Calculated properties

We ran HSE on BiBO2F2 [P21] and found that its calculated band gap is 5.38 eV.